Calculated properties

| Compound | System | Functional | Remark | Result |
|---|---|---|---|---|
| gas-phase electron-impact dissociative ionization e + Ge(SH)₂ → Ge(SH)⁺ + SH + 2e | - | CCSD(T)//ωB97X-D3(BJ) | not checked against measurements | thermochemical onset at 0 K 10.58 eV |
| gas-phase reaction TeH(OtBu) → Te + tBuOH | - | r2SCAN-D4//PBE0-D3(BJ) | not checked against measurements; spin-orbit coupling is treated only roughly | heat of reaction at 298 K (ΔH, negative if exothermic) 46.8 kJ mol⁻¹ |
| InGaZnO₄ (amorphous, low density, 5.53 g/cm³) | In atom (neighbours O at 2.06, 2.15, 2.15, 2.38 and 2.40 Å; nearest metal Ga at 3.01 Å; 1.93 Å from the defect) with the most spin in its sphere at an O vacancy (charge +1; the missing O was bonded to 2 In and 1 Ga; nearest metals Ga at 1.3 Å, In at 1.9 Å, In at 2.7 Å, Ga at 3.3 Å and Zn at 3.6 Å) | HSE06 on r2SCAN geometries | not checked against measurements; a learned potential made the glass; this method's Ga and In couplings were 30 to 70% too small in two measured radicals; the isotropic part lacks core polarization; this form is never the stable one in HSE06 | Fermi contact term for ¹¹⁵In 2010 MHz; A_min(¹¹⁵In) (hyperfine principal value of smallest magnitude) 1935 MHz; ¹¹⁵In A-tensor principal value (middle by absolute value) 1936 MHz; ¹¹⁵In hyperfine interaction along the principal axis of strongest coupling 2160 MHz |
| AlCl₃(ads) → AlCl₂(ads) + Cl(ads) on the Ru(0001) surface | - | harmonic transition-state theory on r2SCAN+rVV10//rev-vdW-DF2 | the same calculation in rev-vdW-DF2 missed its lab check on barriers; it probably has a faster way to split; no saddle, as the path falls straight to the products | log10(k1/s⁻¹), forward step, T = 200 °C 13.0; log10(k1/s⁻¹), forward step, T = 300 °C 13.0; log10(k1/s⁻¹), forward step, T = 400 °C 13.0; common logarithm of the rate constant of the back reaction in s⁻¹ per site, at 300 °C and unit coverages 9.7; log10 of the reaction probability per gas-surface collision at 300 °C 0.0 |